Calculated properties

At the rMS-RPBEl level, tetragonal BaMnNiP₂ (barium manganese nickel phosphide) (I4̄m2) (+4.5% shear deformation between [001] and [100]) shows a D(E) averaged from about 0.2 eV below to about 0.2 eV above EF of 0.399 states/eV per atom. According to DFT-PBEsol, orthorhombic AgAl intermetallic (Cmmm) (remark: doubtful) has a D(E) averaged from about 0.2 eV below to about 0.2 eV above EF of 0.343 states/eV per atom.